DFT results

| Compound | Case | Method | Remark | Quadrupole coupling C_Q of ¹⁷O [MHz] |
|---|---|---|---|---|
| underdense amorphous InGaZnO$_{4}$ of density 5.24 g/cm³ | O atom (bonded to 2 Ga and 1 Zn; 2.69 Å from the defect) at an O vacancy holding one H (charge -1; as H on metal; the missing O was bonded to 1 In, 2 Ga and 1 Zn; nearest metals Zn at 1.6 Å, In at 2.0 Å, Ga at 2.3 Å, In at 3.2 Å and Ga at 3.4 Å) | HSE06 on r2SCAN geometries | such values missed their lab check; a learned potential made the glass; it may ionize in a larger cell; metals trap two of the electrons, and in HSE06 such forms are almost never as stable as charge +1 | 4.85 |